DFT results

MgBeSn2As4 (space group I-4), start: r²SCAN by G0W0@r2SCAN => minimum over k of E$_c$(k) − E$_v$(k) in r2SCAN-based G0W0 1.41 eV, r2SCAN-based G0W0 direct–fundamental gap difference 0.00 eV
ThNiSi (space group I41md) by r²SCAN => magnetization M 0.00 μB per atom
ZrSnO4 (space group Cmmm), (100) surface by r²SCAN => adsorption energy of intact H$_2$ (r²SCAN) -0.16 eV
Mg$_3$Nb$_2$O$_8$ (space group C2/m) by HSE06 => calculated band-gap energy 5.92 eV
Na2TiTeO6 (space group R3) by r2SCAN+rVV10 => atomic volume 12.2 Å3/atom
ZrTa3C4 (space group Pm-3m) by r²SCAN => atomic volume 11.5 Å3/atom
platinum disulfide (space group P$\bar{3}$m1) by HSE06 => magnetization M 0.00 μB per atom
HfMoO$_4$ (space group C2/m) by r2SCAN+U => K$_0$ 230 GPa
SrNi$_3$Sb$_2$ (space group C2/m) by r²SCAN => shear modulus 42 GPa, Young's modulus 110 GPa
Cs$_2$K$_2$OBr$_2$ (space group I4/mmm) by HSE06 => calculated minimum vertical gap between the valence and conduction bands 2.51 eV
Zr2GaC (space group P63/mmc), (10-10) surface by r²SCAN => γ$_{surf}$ 1.72 J/m2
Be$_2$TeSe (space group P$\bar{4}$m2) by r2SCAN+rVV10 => magnetization M 0.00 μB per atom